First-principles data

MgPtCu$_4$ (space group F$\bar{4}$3m) by TPSS -> density of states within about 0.2 eV of the Fermi level 0.356 states/eV per atom
LaLiZn$_2$Al (space group Imm2) by r2SCAN -> density of states within about 0.2 eV of the Fermi level 0.715 states/eV per atom, Drude plasma energy (mean over directions) 4.209 eV, resistivity times mean free path, ρλ (mean over directions) 13.41 10⁻¹⁶ Ω m²
CuSi (space group Immm) by HSE06 -> density of states within about 0.2 eV of the Fermi level 0.194 states/eV per atom, mean Fermi velocity 9.975 10⁵ m/s
CuZn$_2$Al (space group I$\bar{4}$m2) by HSE06 -> density of states within about 0.2 eV of the Fermi level 0.290 states/eV per atom, mean Fermi velocity 12.25 10⁵ m/s, shear modulus (Hill average) 9.60 GPa, Young's modulus (Hill average) 27.80 GPa, elastic constant C11 134.9 GPa, elastic constant C12 57.74 GPa